Simulation summary

Task: estimate the r²SCAN result for K$_{3}$MgHf$_{2}$Ti$_{2}$Te$_{10}$ (space group P-1, #2).
Answer: volumetric mass density 5.04 g/cc, formation energy ΔE$_{cp}$ relative to the most competing phases 16 meV/atom and cohesive energy (E$_{coh}$) 3.77 eV atom⁻¹

Q: What does r2SCAN+U give for zinc fluoride (ZnF$_{2}$) (space group Pbcn, #60)?
A: The volumetric mass density is 5.05 g/cc.
When ZnF2 (tetragonal, P42/mnm) is measured, the density is 4.9 g/cm³.

Q: What does r2SCAN+rVV10 give for AgPtSe$_{2}$ (silver platinum selenide) (space group Fd-3m, #227)?
A: The volumetric mass density is 9.88 g/cc, the formation energy ΔE$_{cp}$ relative to the most competing phases is 142 meV/atom, the cohesive energy (E$_{coh}$) is 3.86 eV atom⁻¹ and the total DOS at the Fermi energy is 0.43 per eV per atom.

Task: estimate the r²SCAN result for Sr$_{3}$BiO$_{5}$ (strontium bismuth oxide) (space group P4/mmm, #123).
Answer: volumetric mass density 6.00 g/cc, formation energy ΔE$_{cp}$ relative to the most competing phases 220 meV/atom and cohesive energy (E$_{coh}$) 4.66 eV atom⁻¹

Q: What does GGA-PBEsol give for intermetallic TiWFe$_{3}$Be (space group P6$_{3}$mc, #186)?
A: The volumetric mass density is 9.80 g/cc, the formation energy ΔE$_{cp}$ relative to the most competing phases is 27 meV/atom and the total DOS at the Fermi energy is 0.96 per eV per atom.

Task: estimate the r²SCAN result for BaZn$_{2}$S$_{3}$ (barium zinc sulfide) (space group Pmn2$_{1}$, #31).
Answer: volumetric mass density 4.15 g/cc, formation energy ΔE$_{cp}$ relative to the most competing phases 145 meV/atom and cohesive energy (E$_{coh}$) 3.63 eV atom⁻¹

Task: estimate the r2SCAN+U result for Ga3VO6 (space group F222).
Answer: volumetric mass density 5.55 g/cc and formation energy ΔE$_{cp}$ relative to the most competing phases 15 meV/atom

Task: estimate the r²SCAN result for KFeSe$_{2}$ (potassium iron selenide) (space group C2/c, #15).
Answer: volumetric mass density 3.74 g/cc, formation energy ΔE$_{cp}$ relative to the most competing phases 45 meV/atom and cohesive energy (E$_{coh}$) 3.53 eV atom⁻¹

Task: estimate the r²SCAN result for Cs$_{2}$Mg$_{3}$H$_{8}$ (cesium magnesium hydride) (space group C2/m, #12).
Answer: volumetric mass density 2.64 g/cc, formation energy ΔE$_{cp}$ relative to the most competing phases 34 meV/atom and cohesive energy (E$_{coh}$) 2.22 eV atom⁻¹

Task: estimate the r²SCAN result for ZnWSiN$_{4}$ (space group Pm, #6).
Answer: volumetric mass density 7.96 g/cc, formation energy ΔE$_{cp}$ relative to the most competing phases 135 meV/atom, cohesive energy (E$_{coh}$) 5.37 eV atom⁻¹ and total DOS at the Fermi energy 0.04 per eV per atom

Q: What does r2SCAN+rVV10 give for Pt$_{2}$ZrSe$_{4}$ (platinum zirconium selenide) (space group P2$_{1}$/m, #11)?
A: The volumetric mass density is 9.43 g/cc, the formation energy ΔE$_{cp}$ relative to the most competing phases is 37 meV/atom, the cohesive energy (E$_{coh}$) is 5.01 eV atom⁻¹ and the total DOS at the Fermi energy is 0.00 per eV per atom.

Q: What does r2SCAN+rVV10 give for Mn$_{5}$S$_{8}$ (manganese sulfide) (space group C2/m, #12)?
A: The volumetric mass density is 3.81 g/cc, the formation energy ΔE$_{cp}$ relative to the most competing phases is 25 meV/atom, the cohesive energy (E$_{coh}$) is 4.09 eV atom⁻¹ and the total DOS at the Fermi energy is 0.36 per eV per atom.

Task: estimate the r2SCAN+rVV10 result for PtGa$_{2}$SiS$_{6}$ (space group P4$_{2}$/m, #84).
Answer: volumetric mass density 4.57 g/cc, formation energy ΔE$_{cp}$ relative to the most competing phases 41 meV/atom and cohesive energy (E$_{coh}$) 4.24 eV atom⁻¹

Task: estimate the r²SCAN result for HfZr$_{2}$N$_{4}$ (hafnium zirconium nitride) (space group Pnma, #62).
Answer: volumetric mass density 8.25 g/cc, formation energy ΔE$_{cp}$ relative to the most competing phases 78 meV/atom and cohesive energy (E$_{coh}$) 7.02 eV atom⁻¹

Task: estimate the r²SCAN result for Ca$_{4}$IrAlSi$_{2}$ (calcium iridium aluminum silicide) (space group I4/mcm, #140).
Answer: volumetric mass density 4.05 g/cc, formation energy ΔE$_{cp}$ relative to the most competing phases 208 meV/atom, cohesive energy (E$_{coh}$) 4.02 eV atom⁻¹ and total DOS at the Fermi energy 0.27 per eV per atom

Q: What does r2SCAN+rVV10 give for Co₂GaTaS₆ (space group P3̄m1)?
A: The volumetric mass density is 5.59 g/cc, the formation energy ΔE$_{cp}$ relative to the most competing phases is 197 meV/atom, the cohesive energy (E$_{coh}$) is 4.61 eV atom⁻¹ and the total DOS at the Fermi energy is 0.26 per eV per atom.

Q: What does r2SCAN+rVV10 give for ZnGaPO (space group Pca2$_{1}$, #29)?
A: The volumetric mass density is 4.89 g/cc, the formation energy ΔE$_{cp}$ relative to the most competing phases is 125 meV/atom and the cohesive energy (E$_{coh}$) is 3.77 eV atom⁻¹.

Task: estimate the r²SCAN result for MgTaN$_{2}$ (magnesium tantalum nitride) (space group P6$_{3}$/mmc, #194).
Answer: volumetric mass density 9.34 g/cc, formation energy ΔE$_{cp}$ relative to the most competing phases 67 meV/atom, cohesive energy (E$_{coh}$) 6.11 eV atom⁻¹ and total DOS at the Fermi energy 0.32 per eV per atom

Q: What does r2SCAN+rVV10 give for AgHf2Se4 (space group P2/m)?
A: The volumetric mass density is 7.71 g/cc, the formation energy ΔE$_{cp}$ relative to the most competing phases is 33 meV/atom, the cohesive energy (E$_{coh}$) is 5.20 eV atom⁻¹ and the total DOS at the Fermi energy is 0.10 per eV per atom.

Q: What does r2SCAN+rVV10 give for TiMoCo$_{2}$Ge$_{2}$ (titanium molybdenum cobalt germanide) (space group Pmn2$_{1}$, #31)?
A: The volumetric mass density is 8.51 g/cc, the formation energy ΔE$_{cp}$ relative to the most competing phases is 82 meV/atom, the cohesive energy (E$_{coh}$) is 5.19 eV atom⁻¹ and the total DOS at the Fermi energy is 0.48 per eV per atom.

Q: What does r²SCAN give for NbMn3Os (space group P21)?
A: The volumetric mass density is 9.25 g/cc, the formation energy ΔE$_{cp}$ relative to the most competing phases is 126 meV/atom, the cohesive energy (E$_{coh}$) is 4.86 eV atom⁻¹ and the total DOS at the Fermi energy is 0.63 per eV per atom.

Q: What does r²SCAN give for La$_{3}$HfPt$_{4}$PbBi$_{3}$ (space group P-43m, #215)?
A: The volumetric mass density is 11.52 g/cc, the formation energy ΔE$_{cp}$ relative to the most competing phases is 76 meV/atom, the cohesive energy (E$_{coh}$) is 5.25 eV atom⁻¹ and the total DOS at the Fermi energy is 0.02 per eV per atom.

Task: estimate the r²SCAN result for LiNbFe2SiP (space group P4/nmm).
Answer: volumetric mass density 5.40 g/cc, formation energy ΔE$_{cp}$ relative to the most competing phases 43 meV/atom, cohesive energy (E$_{coh}$) 4.79 eV atom⁻¹ and total DOS at the Fermi energy 0.38 per eV per atom

Task: estimate the r²SCAN result for K$_{2}$ReCl$_{2}$F$_{4}$ (space group P-1, #2).
Answer: volumetric mass density 3.72 g/cc, formation energy ΔE$_{cp}$ relative to the most competing phases 20 meV/atom and cohesive energy (E$_{coh}$) 4.06 eV atom⁻¹

Task: estimate the r²SCAN result for intermetallic Ti$_{2}$AuGa (space group P4$_{2}$/mmc, #131).
Answer: volumetric mass density 9.34 g/cc, formation energy ΔE$_{cp}$ relative to the most competing phases 136 meV/atom, cohesive energy (E$_{coh}$) 4.27 eV atom⁻¹ and total DOS at the Fermi energy 0.90 per eV per atom

Q: What does r2SCAN+rVV10 give for AlNbIrTe5 (space group Pnma)?
A: The volumetric mass density is 7.33 g/cc, the formation energy ΔE$_{cp}$ relative to the most competing phases is 33 meV/atom, the cohesive energy (E$_{coh}$) is 4.30 eV atom⁻¹ and the total DOS at the Fermi energy is 0.22 per eV per atom.

Q: What does r2SCAN+rVV10 give for CoZnPF (space group I4/mmm)?
A: The volumetric mass density is 5.60 g/cc, the formation energy ΔE$_{cp}$ relative to the most competing phases is 342 meV/atom, the cohesive energy (E$_{coh}$) is 3.68 eV atom⁻¹ and the total DOS at the Fermi energy is 0.39 per eV per atom.

Task: estimate the r2SCAN+rVV10 result for Hg$_{5}$GaP$_{2}$O (space group I2$_{1}$2$_{1}$2$_{1}$, #24).
Answer: volumetric mass density 8.11 g/cc, formation energy ΔE$_{cp}$ relative to the most competing phases 324 meV/atom, cohesive energy (E$_{coh}$) 2.01 eV atom⁻¹ and total DOS at the Fermi energy 0.13 per eV per atom

Task: estimate the r2SCAN+rVV10 result for cesium monoantimonide (CsSb) (space group P2$_{1}$2$_{1}$2$_{1}$, #19).
Answer: volumetric mass density 4.57 g/cc, formation energy ΔE$_{cp}$ relative to the most competing phases -36 meV/atom and cohesive energy (E$_{coh}$) 2.41 eV atom⁻¹
Measurements on CsSb (P212121) find a density of 4.58 g/cm³ (X-ray).

Task: estimate the r2SCAN+U result for La2CuO4 (space group P21/c).
Answer: volumetric mass density 6.56 g/cc
As measured, La2CuO4 (Cmce) has a density of 7.03 g/cm³ (single crystal, annealed in N2).

Task: estimate the r2SCAN+rVV10 result for YAu$_{4}$P$_{2}$F (space group Pmmn, #59).
Answer: volumetric mass density 9.49 g/cc, formation energy ΔE$_{cp}$ relative to the most competing phases 239 meV/atom, cohesive energy (E$_{coh}$) 4.32 eV atom⁻¹ and total DOS at the Fermi energy 0.08 per eV per atom

Q: What does r²SCAN give for iron(II) sulfide (FeS) (space group P321, #150)?
A: The volumetric mass density is 4.87 g/cc, the formation energy ΔE$_{cp}$ relative to the most competing phases is 59 meV/atom and the cohesive energy (E$_{coh}$) is 4.30 eV atom⁻¹.
Experiment gives FeS (NiAs type, P63/mmc) a cohesive energy of 4.14 eV per atom. Experiment gives FeS (troilite, P-62c) a density of 4.7 g/cm³ (specific gravity of mineral).